## In₂AlN₃ [Cmc2₁, #36], (100)-oriented surface, thickness t = 5.1 Å
PW91 results
EA: 4.2 eV